Calculated properties

DFT-HSE06 predicts that Cd3PCl3 (P-3m1) has a computed Eg^dir of 3.06 eV.
r2SCAN+rVV10 predicts that NaP5 (P2_1/m) has a minimum optical phonon frequency at q = 0 of -32 cm^-1 and a maximum zone-center phonon frequency with LO-TO splitting of 513 cm^-1.
r2SCAN, harmonic predicts that Li5O(OH)3 (Ama2) has a lowest optical phonon frequency ω_opt(Γ) in r2SCAN (< 0 if imaginary) of 150 cm^-1, a r2SCAN wavenumber of the highest optical mode at Γ excluding the non-analytical term of 3733 cm^-1, a lowest cell-doubling phonon frequency (r2SCAN, negative if imaginary) of 86 cm^-1, a most negative vibrational frequency with the r2SCAN meta-GGA (0 if all frequencies are real) of 0 cm^-1, a max. phonon freq. (r2SCAN) of 3735 cm^-1 and a mean vibrational frequency from the r²SCAN functional of 722 cm^-1.
DFT-r2SCAN predicts that Nb5B3C (Cmcm) (remark: metallic, and in good metals electrons carry most of the heat) has a Debye-averaged speed of sound of 4.76 km s⁻¹, a maximum speed of sound in any direction of 8.34 km s⁻¹, a minimum acoustic velocity v_min over all propagation directions of 3.62 km s⁻¹, a polycrystalline acoustic impedance of 58.2 MRayl and a κ_min (Cahill, 300 K) of 1.32 W/m·K.
Experimentally, IrBr3 (C2/m) has a density of 6.82 g/cm³ (monoclinic, 298 K) and a cohesive energy of 3.06 eV per atom (heats of formation). r2SCAN+rVV10 gives IrBr3 (C2/m) a density of 6.85 g/cm3, a signed distance to the hull of all other phases (positive above) of -138 meV per atom and a cohesive energy per atom of 3.40 eV atom⁻¹.
the Bethe-Salpeter equation (on r2SCAN's bands) predicts that HfHg2Cl6 (P-1) has a Bethe-Salpeter binding energy Eb of the first singlet exciton of 0.382 eV, a first bright exciton energy above S1 of 0.000 meV, a total oscillator strength of the first bright excitonic transition of 1.36 per nm³, an oscillator strength of the first bright exciton along its strongest polarization direction of 4.1 per nm³ and an exciton singlet–triplet splitting of 543.2 meV.
DD-r2SCANH with spin-orbit coupling gives PbBeGeO4 (R3) a computed band-gap energy of 6.19 eV.
DFT-r2SCAN predicts that InAlF4 (I4/mcm) has an average volume per atom of 13.7 A^3/atom.
DFT-r2SCAN predicts that NaLiTa2N4 (R-3m) (remark: without LO-TO splitting) has a highest-frequency Γ mode without LO–TO splitting of 690 cm^-1.
DFT-r2SCAN predicts that Li2BaTa2O7 (I4/mmm) has a me* of 0.47 m_0.
Experimentally, K3BAs2 (C2/c) has a density of 2.468 g/cm³ (monoclinic, calculated from X-ray cell). r2SCAN+rVV10 gives K3BAs2 (C2/c) a density of 2.54 g/cm3, a signed distance to the hull of all other phases (positive above) of 57 meV per atom and a cohesive energy per atom of 2.97 eV atom⁻¹.
r2SCAN+rVV10 predicts that ZnBN (R-3m) has an energy width ΔE of the transparent range above the lowest plasmon resonance of 0.00 eV, a hyperbolic bandwidth of 0.85 eV, a metric chroma (C*) of 10, a lightness L* of 68, a CIE a* of 5 and a CIELAB yellow-blue coordinate b* of -9.